First-principles data

Calculations on Zn at the Σ = 9 (114)[11̄0] symmetric tilt grain boundary in bcc W (sitting substitutionally on W positions, solute excess counted as 4.69 solute atoms per nm²) with r2SCAN + Landauer transport (remark: this method missed its lab check on pure metals' clean boundaries; may not be converged) yield a ΔRA relative to the clean boundary of 0.45 fΩ m², a Sharvin-corrected specific resistance of 1.77 fΩ m², a mean electron reflectance of 60.7 % and a specific Landauer conductance (per unit area) of 0.3422 ×10¹⁵ S/m². With RPBE at r2SCAN's lattice, we obtain for the complex formed by aluminum replacing titanium and hydrogen in an interstitial position (Al_{Ti}–Hᵢ) in tetragonal STO (charge 0, C1 but nearly Cs symmetry, local vibrational mode: the 3rd highest of 3, a bend or wag of H across its bond to O) (remark: the perfect host has unstable modes in r2SCAN; may lie within the host's longitudinal optical band) a harmonic wavenumber of 870 cm^-1. Calculations on a surface Si atom (bonded to H and Si, and to 2 O of the adsorbate; 0.8 Å below the adsorbate-free surface's top heavy atom) beside reacted RuO4 (split into ORu (on Si) and 3 × O (on Si)) on Si(100)-2×1 surface saturated with H–Si–Si–NH₂ dimers, all oriented the same way within a row (adsorption density 0.85 nm⁻²) with r2SCAN on r2SCAN+rVV10 geometries (remark: other products may be lower) yield a ground-state Bader charge of Si of 2.26 e and a final-state partial charge on Si from Bader analysis, including the charge of the core hole of 1.75 e. Calculations on an O atom (bonded to 1 In and 3 Zn; 3.33 Å from the defect) at an O vacancy (charge 0; the missing O was bonded to 4 Zn; nearest metals Zn at 1.2 Å, Zn at 1.5 Å, Zn at 2.6 Å, Zn at 3.0 Å and Zn at 3.0 Å) in amorphous indium zinc oxide with an atomic In:Zn ratio of 1:3 with LAK on r2SCAN geometries (remark: such values missed their lab check; a learned potential made the glass; it may ionize in a larger cell; includes a lasting rearrangement of the glass) yield a ¹⁷O quadrupole coupling constant (C_Q) of 2.13 MHz. Calculations on monoclinic (P21/c) Hf0.5Zr0.5O2 with Sc on 6.25% of the cation sites and H on 3.12% of the anion sites (stress-free, one quasi-random Hf15Zr15Sc2O62H2 cell) with HSE yield a mean static relative permittivity at constant strain of 17.6, a minimum principal value of the static relative permittivity tensor at fixed strain of 15.1, an intermediate principal value of the clamped static dielectric tensor of 18.3 and a largest eigenvalue of the static dielectric tensor at fixed strain of 19.5. With PBEsol ΔSCF on r2SCAN+rVV10 geometries, we obtain for an N atom (in a molecule with no bond to the surface; bonded to H and 2 C; accepting an H bond from O) of intact adsorbed HNEt2 on amorphous SiO₂ with 4.1 OH groups/nm² (adsorption density 0.69 nm⁻²) (remark: its lab check passed, but had no case like this; one small patch, and a learned potential made the glass; the surface is metastable, as it has a lower form; at best metastable, as a reacted form is lower) a N 1s binding energy (referenced to the vacuum level of the adsorbate-free surface, calibrated to one measured line) of 405.15 eV. Calculations on the complex formed by arsenic replacing nitrogen and hydrogen in an interstitial position (As_{N}–Hᵢ) in gallium(III) nitride (charge 0, spin 1/2, about Cs symmetry, nucleus: N with 4 Ga at 1.90 to 1.96 Å, 1.96 Å from the atom with the most spin, mean of 2 alike) with r2SCAN on HSE06 geometries (remark: this charge is never the stable one; in a test radical the isotropic part was over 25% off the all-electron value) yield an isotropic part of the nitrogen-14 hyperfine tensor of 31.0 MHz and a ¹⁴N anisotropic hyperfine constant b (A∥ = a + 2b) of 3.09 MHz. With ωB97M-V/SMD//B3LYP-D4, we obtain for the third transition state in the aqueous cleavage of the Si-O bond of SiF3-OTi(OH)3 (a cluster model of a silicate of Ti) by water (helped by H3PO4) (3 further explicit waters, etchant at 1 mol/L, associative path; at this point: Si-O forms) a Si-O WBO (bond to leaving group) of 0.60, a central Si atomic charge (IAO) of 2.00 e, an IAO atomic charge on the departing O atom of -0.77 e and a Si-O WBO (bond being formed) of 0.04. With r²SCAN, we obtain for an H atom (neighbours Ga at 1.61 Å (which has 3 O), Ga at 2.03 Å (4 O); nearest O at 2.61 and 2.63 Å) at an O vacancy holding one H (charge 0; as H on metal; the missing O was bonded to 3 Ga; nearest metals Ga at 2.0 Å, Ga at 2.0 Å, Ga at 2.1 Å, Ga at 3.2 Å and Ga at 3.4 Å) in amorphous gallium zinc oxide with an atomic Ga:Zn ratio of 5:1 (remark: not checked against measurements; a learned potential made the glass; it may ionize in a larger cell; this form is never the stable one in HSE06) an isotropic part of the ¹H hyperfine tensor of 25.8 MHz, a ¹H hyperfine interaction along the principal axis of weakest coupling of 18.2 MHz, an intermediate-magnitude principal value of the ¹H hyperfine tensor of 19.0 MHz and a ¹H hyperfine coupling tensor principal component (largest in magnitude) of 40.2 MHz. With GGA-PBEsol, we obtain for Ca located at the Σ7 (321)[1̄11] symmetrical tilt grain boundary in body-centred cubic Mo (solute coverage of one atom per 0.93 nm²) (remark: the same calculation in r2SCAN missed its lab check) a lowest segregation energy, referenced to a substitutional site in bulk Mo (negative values favour segregation) of -1.61 eV. Calculations on technetium replacing aluminum (TcAl) in aluminum nitride (charge -2, spin 2, about Cs symmetry, nucleus: Tc with 4 N at 2.13 to 2.28 Å, part of the defect and with the most spin) with PBEsol on HSE06 geometries (remark: not checked against measurements) yield a C_Q(⁹⁹Tc) of 32.4 MHz. Calculations on Cr on Al's site in zinc-blende AlAs (F-43m) (charge -1, 4 unpaired electrons, no free-carrier scattering) with HSE06 (partly with r2SCAN force constants) + T-matrix and Boltzmann transport (remark: the same calculation in r2SCAN missed its lab check on dopants that give free carriers; the defect's scattering is probably a little low; leaves out scattering by the defect's spin or reorientation; from a small supercell, whose images affect the defect strongly; the force constants are rough) yield a defect concentration for a 10% reduction in lattice thermal conductivity at 300 K of 1.2e+18 cm^-3 and a defect concentration for a 50% reduction in lattice thermal conductivity at 300 K of 1.8e+19 cm^-3.